First-principles data

IrLi3O4 (P-1, triclinic), neutral Ir-on-Li antisite (IrLi) (site 2 of 2), 32 atoms/cell by MGGAC => total magnetic moment per cell 0.000 μB, maximum spin magnetic moment on a single atom 1.109 μB
laurite (ruthenium disulfide), S-site Cl (ClS), sublattice concentration 1/16 by PBEsol (remark: doubtful: the moment doesn't fit the electron count, so bands are partly filled on this k-mesh) => total magnetic moment per cell 0.530 μB, maximum spin magnetic moment on a single atom 0.136 μB
double perovskite TbNaCs2Cl6, Cl-site Se (SeCl), sublattice concentration 1/18 by PBEsol+SOC (remark: doubtful) => total magnetic moment per cell 18.79 μB, maximum spin magnetic moment on a single atom 5.860 μB, magnitude of the largest atomic orbital magnetic moment 1.272 μB
CdCa2I6 (P-31m, trigonal), neutral Ca vacancy (VCa), 27 atoms/cell by r²SCAN+D3(BJ)-ATM => total magnetic moment per cell 2 μB, maximum spin magnetic moment on a single atom 0.381 μB
InZn2AgTe4 (I-42m, tetragonal), In-site Cd (CdIn), sublattice concentration 1/4 by DD-RSH-CAM (remark: doubtful) => total magnetic moment per cell 1 μB
Mg2CaPAs (P3m1, trigonal), neutral Ca vacancy (VCa), 45 atoms/cell by LDA (remark: doubtful: the moment doesn't fit the electron count, so bands are partly filled on this k-mesh) => total magnetic moment per cell 1.197 μB, maximum spin magnetic moment on a single atom 0.139 μB
Y3In3TiS8 (R-3m), neutral Ti-on-In antisite, 30-atom cell by r²SCAN+rVV10 => total magnetic moment per cell 3 μB, maximum spin magnetic moment on a single atom 1.675 μB
Ir3Mn (I4/mmm, tetragonal), neutral B interstitial (B_i), 32 atoms/cell by HSE06 => total magnetic moment per cell 0.937 μB, maximum spin magnetic moment on a single atom 4.027 μB
AuO (I41/a), N substituting for O, 1 in 16 by r²SCAN => total magnetic moment per cell 1 μB, maximum spin magnetic moment on a single atom 0.621 μB
CsLaPbF6 (P3), neutral F vacancy (4-fold site), 27-atom cell by r²SCAN => total magnetic moment per cell 1 μB, maximum spin magnetic moment on a single atom 0.118 μB
BiScS3 (P21/m, monoclinic), S-site P (PS) (next to 3 Bi), sublattice concentration 1/24 by PBEsol (remark: doubtful) => total magnetic moment per cell 0.446 μB, maximum spin magnetic moment on a single atom 0.095 μB
BiCd2YO6 (R3, rhombohedral), neutral H interstitial (H_i), 30 atoms/cell by LDA (remark: doubtful) => total magnetic moment per cell 0.000 μB, maximum spin magnetic moment on a single atom 0.000 μB
VMgSiO5 (Cc, monoclinic), neutral Mg vacancy (Vac_Mg), 32 atoms/cell by MGGAC => total magnetic moment per cell 1.976 μB, maximum spin magnetic moment on a single atom 1.007 μB
CsMg2Zn2As3 (P-4m2), neutral As-on-Mg antisite, 32-atom cell by GAM (remark: doubtful) => total magnetic moment per cell 0.264 μB, maximum spin magnetic moment on a single atom 0.056 μB
Al2Ga4PAs5 (R3, rhombohedral), neutral Ga-on-P antisite (GaP), 48 atoms/cell by PBEsol+D3(BJ) (remark: doubtful: the moment doesn't fit the electron count, so bands are partly filled on this k-mesh) => total magnetic moment per cell 0.612 μB, maximum spin magnetic moment on a single atom 0.128 μB
magnesium chromite (I41/amd, tetragonal), Cr-site Pt (PtCr), sublattice concentration 1/8 by optB88-vdW (remark: doubtful: the moment doesn't fit the electron count, so bands are partly filled on this k-mesh) => total magnetic moment per cell 2.152 μB, maximum spin magnetic moment on a single atom 2.618 μB
ordered Zr0.75Ti0.25O2 (Fmm2, orthorhombic), Zr-site Y (YZr) (4-fold site), sublattice concentration 1/6 by MVS => total magnetic moment per cell 1 μB, maximum spin magnetic moment on a single atom 0.122 μB
Mo2Zn3O9 (P21/m, monoclinic), O-site P (PO) (site 5 of 7), sublattice concentration 1/36 by r²SCAN => total magnetic moment per cell 1 μB, maximum spin magnetic moment on a single atom 0.430 μB
silver aluminum sulfide (P3m1, trigonal), S-site Bi (BiS) (4-fold site), dopant: Bi, 12.5% by HSE06 (remark: doubtful) => total magnetic moment per cell 0.000 μB, maximum spin magnetic moment on a single atom 0.000 μB
SnClI (Pnma, orthorhombic), neutral Sn-on-Cl antisite (SnCl), 24 atoms/cell by r²SCAN (remark: doubtful) => total magnetic moment per cell 0.333 μB, maximum spin magnetic moment on a single atom 0.092 μB
sodium sulfite (P-3, trigonal), O-site F (FO), sublattice concentration 1/18 by r²SCAN => total magnetic moment per cell 1 μB, maximum spin magnetic moment on a single atom 0.196 μB
Ni4BaO8 (R-3m, rhombohedral), Ni-site Co (CoNi) (site 1 of 2), dopant: Co, 25% by HSE06 => total magnetic moment per cell 1 μB, maximum spin magnetic moment on a single atom 0.808 μB
double perovskite strontium aluminum niobate, Al-site Ru (RuAl), sublattice concentration 1/4 by vdW-DF-cx => total magnetic moment per cell 1 μB, maximum spin magnetic moment on a single atom 0.709 μB
WYN3 (R3c, rhombohedral), N-site Se (SeN), sublattice concentration 1/24 by LDA (remark: doubtful) => total magnetic moment per cell 0.489 μB, maximum spin magnetic moment on a single atom 0.143 μB
GeBi2Te4 (R-3m, rhombohedral), Ge-site Pt (PtGe), sublattice concentration 1/4 by LDA (remark: doubtful) => total magnetic moment per cell 0.250 μB, maximum spin magnetic moment on a single atom 0.062 μB
β-tellurium trioxide, Te-site Mn (MnTe), dopant: Mn, 25% by r²SCAN+SOC => total magnetic moment per cell 0.999 μB, maximum spin magnetic moment on a single atom 2.232 μB, magnitude of the largest atomic orbital magnetic moment 0.023 μB
HfIn2Se3 (P21/m, monoclinic), neutral interstitial Hf (Hf_i), 48 atoms/cell by optPBE-vdW (remark: doubtful: the moment doesn't fit the electron count, so bands are partly filled on this k-mesh) => total magnetic moment per cell 0.716 μB, maximum spin magnetic moment on a single atom 0.172 μB
CsAsH (C2/m, monoclinic), neutral H vacancy (VH), 54 atoms/cell by mBEEF => total magnetic moment per cell 1 μB, maximum spin magnetic moment on a single atom 0.234 μB
NbZrO4F (P2221, orthorhombic), O-site N (NO) (next to 1 Nb), sublattice concentration 1/16 by optPBE-vdW => total magnetic moment per cell 0.999 μB, maximum spin magnetic moment on a single atom 0.508 μB
ZrCl2I2 (P2/c, monoclinic), neutral Cl vacancy (VCl), 30 atoms/cell by r²SCAN+D3(BJ)-ATM => total magnetic moment per cell 1 μB, maximum spin magnetic moment on a single atom 0.456 μB
CaTi2O4-type magnesium aluminate, O-site C (CO) (next to 3 Al), dopant: C, 6.25% by PBEsol+SOC => total magnetic moment per cell 1.997 μB, maximum spin magnetic moment on a single atom 0.722 μB, magnitude of the largest atomic orbital magnetic moment 0.001 μB
MgBa2B2O6 (R-3m, rhombohedral), B-site Si (SiB), dopant: Si, 25% by PBEsol => total magnetic moment per cell 0.997 μB, maximum spin magnetic moment on a single atom 0.170 μB